Calculated properties

Formula  Symmetry  Case  Theory  Remark  Result
Ac2BiIrO8  P-1  at 600 K  r²SCAN  -  median group velocity of heat-carrying phonons along the direction of highest thermal conductivity 1.9 km s⁻¹; κ-weighted median phonon lifetime for transport along the most conductive direction 7.5 ps
27R-SiC  R3m  -  r²SCAN  -  powder SHG coefficient 5.91 pm/V; largest nonlinear optical coefficient d with fundamental and second harmonic polarised in the same direction 9.41 pm/V; Miller's delta 0.033 pm/V
AlN (aluminum nitride)  Fm-3m  hole transport  HSE06 + spin-orbit coupling  -  absolute Seebeck coefficient S(T = 900 K) at doping level N = 1e+18 cm⁻³ 778 μV K⁻¹; absolute Seebeck coefficient S(T = 900 K) at doping level N = 1e+19 cm⁻³ 579 μV K⁻¹; absolute Seebeck coefficient S(T = 900 K) at doping level N = 1e+20 cm⁻³ 382 μV K⁻¹; absolute Seebeck coefficient S(T = 900 K) at doping level N = 1e+21 cm⁻³ 193 μV K⁻¹
HgMg₃O₄  Cmmm  -  r²SCAN  -  specific isochoric heat capacity cv at T = 298 K 0.484 kJ/(kg K)
SrBa₈Sb₆  R-3  -  r²SCAN+rVV10  -  specific isochoric heat capacity cv at T = 298 K 0.193 kJ/(kg K)
Mo₂InCuO₈  C2/c  temperature: 600 K  r²SCAN  -  median group velocity of heat-carrying phonons along the direction of lowest thermal conductivity 1.8 km s⁻¹; median τ of heat-carrying phonons along the direction of lowest κ 2.8 ps
MnCaGe  P4/nmm  -  r²SCAN  -  Ca root mean square displacement (1D RMSD) at 0 K 0.052 Å; Mn root mean square displacement (1D RMSD) at 0 K 0.046 Å; Ge root mean square displacement (1D RMSD) at 0 K 0.042 Å
famatinite-type Cu₃AsSe₄  -  -  r²SCAN  -  average frequency weighted by the Cu partial VDOS 127 cm-1; average frequency weighted by the As partial VDOS 169 cm-1; average frequency weighted by the Se partial VDOS 147 cm-1
Ag₂S₃  Fdd2  -  HSE06 + spin-orbit coupling  -  intrinsic thermopower at 900 K with a scattering rate proportional to the density of states 766 μV K⁻¹
FeP₂O₇  P2₁/m  -  r²SCAN+U  -  rms vibrational amplitude of Fe in the a direction at 298 K 0.090 Å; u_rms(Fe) along b at 298 K 0.094 Å; √⟨u_c²⟩ of Fe at 298 K 0.089 Å; rms vibrational amplitude of P in the a direction at 298 K 0.078 Å; u_rms(P) along b at 298 K 0.094 Å; √⟨u_c²⟩ of P at 298 K 0.081 Å
MnMgS₂  R3m  -  r²SCAN and HSE06  -  largest ωLO among the polar modes 405 cm-1
Ag₂HfP₂O₈  P-3  -  r²SCAN  -  αe 3.58; electron polaron binding energy 165 meV; m*_pol (electron) 1.3 m₀; mean longitudinal optical phonon energy 44 meV
Sr2AuF6  Cmce  at 300 K  r²SCAN  -  cutoff frequency for 50% of the phonon heat transport in 100 nm grains 52 cm-1; cutoff frequency for 90% of the phonon heat transport in 100 nm grains 201 cm-1
clerite (MnSb₂S₄)  -  -  r²SCAN  -  phonon cutoff frequency 353 cm-1; ωLO,max at Γ 353 cm-1
layered perovskite MgK₂F₄  -  hole transport  r²SCAN + spin-orbit coupling  The holes are so heavy that they may hop rather than move in bands, which the calculation assumes  absolute Seebeck coefficient S(T = 300 K) at doping level N = 1e+18 cm⁻³ 764 μV K⁻¹; absolute Seebeck coefficient S(T = 300 K) at doping level N = 1e+19 cm⁻³ 566 μV K⁻¹; absolute Seebeck coefficient S(T = 300 K) at doping level N = 1e+20 cm⁻³ 369 μV K⁻¹; absolute Seebeck coefficient S(T = 300 K) at doping level N = 1e+21 cm⁻³ 187 μV K⁻¹
Ba₃GaB₃O₉  R-3  temperature: 600 K  r²SCAN  -  cubic-to-harmonic force ratio in percent at classical thermal displacements 20; four-phonon scattering as a percentage of all scattering of heat-carrying phonons 9; Wigner coherence term as a percentage of total κL 26
WTi₃  Cmcm  -  PBEsol + spin-orbit coupling  -  Drude plasma energy 3.6 eV; RMS Fermi speed 0.23 ×10⁶ m/s; electron–phonon coupling-weighted log-average phonon energy ħω_log 13 meV; ħω̄_2 17 meV; λ⟨(ħω)²⟩ 440 meV²; median phonon energy weighted by α²F(ω)/ω 13 meV
YGaTe3  Ama2  holes  r²SCAN + spin-orbit coupling  The undoped crystal's own electrons and holes change the coefficient by 10 μV/K or more up to 10¹⁸ per cm³ at 600 K and up to 10¹⁹ at 900 K, and the second set's often at heavier doping and lower temperature too. Those values hang on the gap, and on giving electrons and holes the same relaxation time. r2SCAN usually makes a gap too narrow. HSE06 gives these bands a gap of 0.84 eV  peak relaxation-time-normalized power factor at room temperature 3.7 ×10¹⁰ W/(m K² s); peak relaxation-time-normalized power factor at 600 K 8.3 ×10¹⁰ W/(m K² s); peak relaxation-time-normalized power factor at 900 K 13 ×10¹⁰ W/(m K² s)
TaAlMg₂N₄  Pmn2₁  temperature: 300 K  r²SCAN  -  cutoff frequency for 50% of the phonon heat transport in 100 nm grains 109 cm-1; cutoff frequency for 90% of the phonon heat transport in 100 nm grains 310 cm-1
BaF₄  P2₁/m  -  r²SCAN  -  phonon cutoff frequency 598 cm-1; phonon band centre 214 cm-1; first-moment Debye temperature 411 K; widest phononic band gap 109 cm-1; zero-point energy 39.9 meV/atom; specific isochoric heat capacity cv at T = 298 K 0.524 kJ/(kg K)
Mg2TaMoO6  R3  at 600 K  r²SCAN+U  -  κph 4.3 W m-1 K-1; lattice thermal conductivity without isotope scattering 4.3 W m-1 K-1; polycrystalline lattice thermal conductivity (100 nm grain size) 3.1 W m-1 K-1; lattice component of thermal diffusivity 1.2 mm²/s; heat capacity at constant volume (Cv) 3.45 MJ/(m³ K); heat-capacity-weighted relative anharmonic linewidth (% of phonon frequency) 3.9
Al₂Sr₃N₄  C2/c  -  r²SCAN  -  strongest infrared line wavenumber 500 cm-1; integrated IR intensity (strongest peak) 1374 km/mol; summed IR intensity ΣI_IR 9147 km/mol; largest ωLO among the polar modes 741 cm-1
WCrGaO₆  P4₂nm  temperature: 600 K  r²SCAN+U  -  lattice contribution to the thermal conductivity along a within one grain of size 100 nm 4.2 W m-1 K-1; b-axis κph within one 100 nm crystallite 4.2 W m-1 K-1; κL ∥ c (within one 100 nm grain) 3.4 W m-1 K-1
Hf₅Si₃  P6₃/mcm  temperature: 600 K  r²SCAN  metallic, and in good metals electrons carry most of the heat; by r2SCAN, their part is 20 W/(m K) at 300 K; the lattice part leaves out scattering by electrons, so may be too high  κph 8.5 W m-1 K-1; lattice thermal conductivity without isotope scattering 8.6 W m-1 K-1; polycrystalline lattice thermal conductivity (100 nm grain size) 5.2 W m-1 K-1; lattice component of thermal diffusivity 3.8 mm²/s; heat capacity at constant volume (Cv) 2.21 MJ/(m³ K); heat-capacity-weighted relative anharmonic linewidth (% of phonon frequency) 1.7